reduced-density amorphous InGaZnO<sub>4</sub> (ρ = 5.24 g cm⁻³), O atom (bonded to 3 In at 2.04 to 2.11 Å), melt-quench model no. 4, without defects by LAK on r²SCAN geometries (remark: such values missed their lab check; a learned potential made the glass) => quadrupole coupling C_Q of ¹⁷O 4.57 MHz